Simulation summary

r2SCAN+rVV10//rev-vdW-DF2 predicts that the reaction Ir(CH2CHCHCH2)(Cp)* → Ir(CH2CHCCH2)(Cp)* + H* on Ir(111) precovered with 7.4 O per nm² (1.61 nm² cell) (remark: the same calculation in rev-vdW-DF2 missed its lab check on clean surfaces' barriers; any barrier to entering the layer is left out) has a saddle-point energy with respect to the gaseous reactant of -0.90 eV.
DFT (r2SCAN) predicts that the (10-10) surface of SiO2 (P3121) (α-quartz structure, 17.0 Å slab, relaxed in the 1×1 cell, a corrugated cut whose sides interlock by 1.15 Å, with O outermost on both sides, on one of the slab's two faces, for the Si atom 0.83 Å below the outermost atom) (remark: the slab may have begun to change phase, so it may depend on the thickness; may depend on the slab's thickness) has an outward relaxation relative to the bulk-terminated position of 0.54 angstrom, an in-plane shift Δr∥ from the bulk lattice site of 1.01 angstrom, a Bader effective charge Q of 3.25 e and a shortest Si-O interatomic distance of 1.605 angstrom.
ωB97M-V//ωB97X-D3(BJ) predicts that the homogeneous gas reaction WOF4 + HBr → W(OH)BrF4 (addition route) has a ratio of the Eckart tunneling-corrected to the uncorrected rate constant for the highest TS at 100 °C of 2.2, a ratio of the Eckart tunneling-corrected to the uncorrected rate constant for the highest TS at 200 °C of 1.6, a ratio of the Eckart tunneling-corrected to the uncorrected rate constant for the highest TS at 300 °C of 1.4 and a ratio of the Eckart tunneling-corrected to the uncorrected rate constant for the highest TS at 400 °C of 1.3.
ωB97X-D3(BJ) gives the vapor-phase conversion of CoH(PF3)4 and CH3 into Co(PF3)4 and CH4 by an abstraction mechanism a reacting Co-H bond length in reactant 1 of 1.48 angstrom, a Co-H Mayer BO (reacting bond, reactant 1) of 0.64 and an atomic charge of Co in the first reactant from Hirshfeld population analysis of -0.29 e.
PBEsol on HSE06 geometries predicts that a Si dangling bond (backed by three O) with Al in place of the Si (charge 0; 3.2 Å into the amorphous SiO2 from the interface; nearest its centre are Al at 0.0 Å, O at 1.7 Å and O at 1.7 Å) in a stack of SiO2/Si(001) interface (remark: atoms' shifts narrowly missed their lab check; one small model of the interface) has a defect-induced initial-state O 1s binding-energy shift for one atom 1.7 Å from the defect center (3rd highest value among 3 site types at that distance) of -0.37 eV, an initial-state O 1s core-level shift (CLS) in binding energy due to the defect for a single atom at 1.7 Å from its centre (2nd highest in value of 3 inequivalent sites there) of -0.29 eV, an initial-state O 1s core-electron binding energy shift (ΔCEBE) induced by the defect on one atom lying 1.7 Å from its centre, the highest in value of 3 classes at that radius of -0.19 eV, a change in initial-state Si 2p binding energy caused by the defect at one atom 2.9 Å from its centre of -0.14 eV, a change in initial-state O 1s binding energy caused by the defect at one atom 3.0 Å from its centre of 0.15 eV and a change in initial-state Si 2p binding energy caused by the defect at one atom 3.0 Å from its centre of -0.14 eV.
DD-r2SCAN predicts that Bi on Al's site in rhombohedral LaAlO3 (R-3c) (net spin 0 μB at charge +2 and 1 μB at charge +1) (remark: one charge is never the lowest (negative U); such barriers missed their lab check, and real ones can be far lower) has a classical barrier to electron trapping by the defect in charge state +2, from configuration-coordinate curves of 0.21 eV, a Marcus-theory energy barrier to electron capture, initial charge +2 of 0.26 eV, a hole capture barrier Eb (classical, CCD, initial charge state q = +1) of 1.20 eV and a hole capture barrier from Marcus theory (initial charge state +1) of 0.82 eV.
DFT (r2SCAN) predicts that a Sb substitutional on Ti (SbTi) in RuTi (Pm-3m, #221) (rich limits set by the pure elements or spontaneous vacancies, ignoring other compounds) (remark: not checked against measurements) has a dissolution energy of Sb from bulk Sb (Ru-rich) of -0.53 eV and a dissolution energy of Sb from bulk Sb (Ti-rich) of 1.17 eV.
rev-vdW-DF2 predicts that SiH2Cl2 on Cl-precovered (5.7 nm⁻²) Ni-terminated δ-Ni2Si(100), b<a<c (1.05 nm² cell) (remark: the layer rearranges into a higher form than its reference, and a lower one may exist) has a sum of net atomic Bader charges over the adsorbate of 0.02 e, a work function shift upon adsorption of -0.16 eV and a wavenumber of the stiffest harmonic adsorbate mode of 1709 cm⁻¹.
r2SCAN on r2SCAN+rVV10 geometries gives a surface Zr atom (bonded to 6 O, and to C of the adsorbate; 1.6 Å below the adsorbate-free surface's top heavy atom) beside intact adsorbed hexafluorobutadiene on hydroxyl-covered monoclinic ZrO2(-111) with a bridging OH density of 4.5 × 10¹⁴ cm⁻² (coverage 0.75 per nm²) a ground-state QTAIM charge of Zr of 2.58 e and a net Bader charge of the core-ionized zirconium atom, core-hole charge included of 2.61 e.
r2SCAN+rVV10 predicts that BN (P63/mmc) (layered hexagonal structure, in tension along [2-1-10], other stresses relaxed) (remark: past the first instability in r2SCAN+rVV10) has a separation of the boron–nitrogen neighbours most extended by the load at 25% applied tensile strain of 1.704 angstrom, a separation of the boron–nitrogen neighbours most extended by the load at 27.5% applied tensile strain of 1.733 angstrom, a separation of the boron–nitrogen neighbours most extended by the load at 30% applied tensile strain of 1.763 angstrom, a separation of the boron–nitrogen neighbours most extended by the load at 32.5% applied tensile strain of 1.793 angstrom, a separation of the boron–nitrogen neighbours most extended by the load at 35% applied tensile strain of 1.822 angstrom and a separation of the boron–nitrogen neighbours most extended by the load at 37.5% applied tensile strain of 1.851 angstrom.
r2SCAN with half a core hole gives an O atom (neighbours Zn at 1.90 Å (which has 4 O), Zn at 1.91 Å (4 O), Zn at 1.93 Å (4 O)) in amorphous Ga-Zn mixed oxide with a molar Ga-to-Zn ratio of 1:1 (defect-free, quenched sample 6, 1 eV broadening, energy scale calibrated to ZnO's measured peak) (remark: such values missed their lab check; a learned potential made the glass) a leading-edge position of the O K-edge XAS at σ_abs = 0.25 Mb of 531.59 eV, a centre of gravity of the oxygen K-edge X-ray absorption spectrum over 528–548 eV of 538.81 eV, a position of the 1st of 5 absorption peaks at the O K edge of 534.2 eV, an O K-edge absorption peak energy (2nd of 5 peaks) of 536.8 eV, an oxygen K-edge NEXAFS peak position (3rd peak out of 5) of 540.0 eV and an oxygen K-edge absorption peak energy (4th of 5 peaks) of 542.8 eV.
optB88-vdW//rev-vdW-DF2 predicts that the reaction MoH2Cp2* → MoH2(cyclo[CCHCHCHCH])(Cp)* + H* on Mo(111) (remark: this method puts whole depositions too far uphill; an adsorbate's ring lies on the surface, and has nearly left its metal) has a reaction energy for separately adsorbed reactants and products of -0.38 eV.
HSE06 on r2SCAN geometries predicts that scandium on the gallium site at the undissociated basal-plane screw dislocation in GaN (P63mc, #186) (Burgers vector 1/3⟨11-20⟩, line along ⟨11-20⟩, core structure: shuffle set, in the middle of a six-membered ring, one defect per 12.7 Å of line) (remark: not checked against measurements) has an equilibrium charge state q at the dislocation core for EF = E_VBM + Eg/2 of 0.00 e and a ground-state charge of the defect in bulk material away from the dislocation, EF at the middle of the band gap of 0.00 e.
hybrid DFT (HSE06) predicts that the Ga-N pair (Ga_Al–N_i) in AlN (charge +2, spin 1/2, about C1 symmetry, nucleus: N with 1 N at 1.18 Å and 2 Al at 1.95 to 2.00 Å, part of the defect, 1.18 Å from the atom with the most spin) has a ¹⁴N Fermi contact hyperfine constant of 0.58 MHz, a ¹⁴N dipolar HFCC A_dip (A∥ = A_iso + 2A_dip) of 16.5 MHz, a ¹⁴N quadrupole coupling constant e²qQ/h of 4.56 MHz, an electric field gradient asymmetry parameter of 0.29, an integrated spin magnetization in the atom's Voronoi volume of 0.255 electrons and an integrated s spin density inside the atomic PAW sphere of 0.003 electrons.
r2SCAN-D4/SMD//B3LYP-D4 predicts that the aqueous cleavage of the Si-Si bond of Si(OH)3-SiH2CH3 (a cluster model of carbon-doped silicon) by water (3 further explicit waters, in pure water, associative path) (remark: this method missed its lab check) has a G_rel of the reactant complex (RC) at 25 °C, with the infinitely separated reactants set to zero of 8.4 kJ/mol, a G(TS1) − ΣG(isolated reactants) at 25 °C (Si–O bond formation and 3 H transfers) of 94.4 kJ/mol, a ΔG(INT) vs. separated reactants (adduct, 25 °C) of 51.9 kJ/mol, a relative Gibbs energy of TS2 at 25 °C (Si-Si bond cleavage and 4 H transfers, separated reactants = 0) of 115.6 kJ/mol and a Gibbs free energy of the product complex relative to the separated reactants at 25 °C of -103.0 kJ/mol.
DFT (r2SCAN) gives an In atom (bonded to 6 O; 3.48 Å from the defect) at an O vacancy holding one H (charge +1; as H on metal; the missing O was bonded to 1 In and 2 Zn; nearest metals Zn at 1.9 Å, In at 1.9 Å, Zn at 2.4 Å, In at 3.4 Å and In at 3.5 Å) in amorphous In-Zn mixed oxide with a molar In-to-Zn ratio of 2:1 (remark: not checked against measurements; a learned potential made the glass; without the cell's charged background, about 0.2 eV higher per unit of positive charge; with the core hole its sign may differ) an initial-state In 1s core-level binding energy shift relative to the In average in the defect-free film of 0.22 eV and an initial-state contribution to the In 1s binding energy shift, referenced to the same atom with no defect present of 0.07 eV.
LAK with a full core hole on r2SCAN geometries gives an O atom (neighbours Zn at 1.96 Å (which has 4 O), Zn at 2.02 Å (4 O), In at 2.24 Å (5 O), In at 2.26 Å (6 O)) in amorphous In-Zn mixed oxide with a molar In-to-Zn ratio of 1:1 (defect-free, quenched sample 6, 1 eV broadening, energy scale calibrated to ZnO's measured peak) (remark: such values missed their lab check; a learned potential made the glass) a leading-edge position of the O K-edge XAS at σ_abs = 0.25 Mb of 531.92 eV, a centre of gravity of the oxygen K-edge X-ray absorption spectrum over 528–548 eV of 538.11 eV, a position of the 1st of 2 absorption peaks at the O K edge of 534.1 eV and an O K-edge absorption peak energy (2nd of 2 peaks) of 536.1 eV.
DFT (PBEsol) predicts that the band of the Ge-H stretch of GeH2 bonded to C and Si (the higher in wavenumber of 2 such; one mode per cell) at the reacting site after the step GeH3CH3(g) → GeH2CH3* + H* (at the two atoms of one dimer (bare Si and bare Si)) on (2×1) reconstruction of clean Si(001) (2.4 nm² cell) (remark: not checked against measurements; the product may have lower forms) has a surface-normal component of the infrared intensity per cell of 24 km/mol.
r2SCAN+rVV10 gives a gain peak (mostly the antisymmetric C-H stretch of CH3 bonded to N; the higher in wavenumber of 2 such) in the infrared difference spectrum (after less before, reacting groups only, field normal to the surface, 20 cm-1 line width) of the step Hf(NMe2)4 → Hf(NMe2)3* + NMe2* on bare Ge(100), with buckled dimers (p(2×2)) (1.3 nm² cell) (remark: not checked against measurements; the product may have lower forms) an IR intensity increase ΔI per cell, as one line of the same peak height of 12 km/mol.
PBEsol (partly with r2SCAN force constants) + T-matrix and Boltzmann transport gives a Cu substitutional on Ga (CuGa) in α-Ga2O3 (neutral, 2 unpaired electrons, averaged over directions) (remark: the same calculation in r2SCAN missed its lab check; leaves out scattering by the defect's spin or reorientation) a lattice thermal conductivity at 300 K for a defect concentration of 1 × 10¹⁷ cm⁻³ of 15.3 W/m-K, a phonon thermal conductivity at 300 K and a defect density of 1 × 10¹⁸ cm⁻³ of 15.2 W/m-K, a lattice thermal conductivity at 300 K for a defect concentration of 1 × 10¹⁹ cm⁻³ of 15.2 W/m-K, a lattice thermal conductivity κL (300 K, 1e20 defects/cm³) of 15.0 W/m-K and a κL at 300 K with 1 × 10²¹ defects/cm³ of 13.5 W/m-K.
ωB97M-V/SMD//B3LYP-D4 gives the aqueous cleavage of the Ge-Si bond of Ge(SiH3)2(OH)-SiH3 (a cluster model of SiGe) by water (helped by H3PO4) (3 further explicit waters, etchant at 1 mol/L, direct path with no adduct) (remark: this method missed its lab check) a G_rel of the reactant complex (RC) at 25 °C, with the infinitely separated reactants set to zero of 20.4 kJ/mol, a Gibbs free energy of the transition state (Ge–O formation, Ge–Si cleavage, 2 H transfers) relative to the separated reactants at 25 °C of 174.2 kJ/mol and a Gibbs free energy of the product complex relative to the separated reactants at 25 °C of 3.2 kJ/mol.
r2SCAN+rVV10 predicts that a C atom (in a molecule with no bond to the surface; bonded to 3 H and Hf; one of 2 alike) of intact adsorbed HfCp2Me2 on amorphous Al2O3 with 7.2 OH per nm² (coverage 0.90 per nm²) (remark: one small patch, and a learned potential made the glass; the surface is metastable, as it has a lower form) has a C–H bond length of 1.10 angstrom, a C–Hf bond length of 2.24 angstrom and a height along the surface normal, measured from the adsorbate-free slab's topmost heavy atom of 4.1 angstrom.
PBEsol at r2SCAN's lattice gives the B-B pair (BSi–BSi) in 4H-SiC (P63mc, #186) (4H polytype, charge 0, C1 symmetry, local vibrational mode: the 3rd highest of 4, mostly of atoms other than the defect's B and B, in a phonon gap) (remark: its lab check passed, but had no case like this) a harmonic frequency of 690 cm⁻¹.
RPBE ΔSCF on r2SCAN+rVV10 geometries gives a surface Ta atom (bonded to 10 Ta, and to N and F of the adsorbate; 0.2 Å above the adsorbate-free surface's top heavy atom) beside reacted NF3 (split into N (on Ta) and 3 × F (on Ta)) on clean Ta(110) surface (coverage 0.81 per nm²) (remark: its lab check passed, but had no case like this; other products may be lower) a binding energy of the Ta 4f7/2 photoemission line (zero at the Fermi level, calibrated using one measured line) of 22.39 eV and a ΔEB(Ta 4f7/2) relative to the substrate line of 0.83 eV.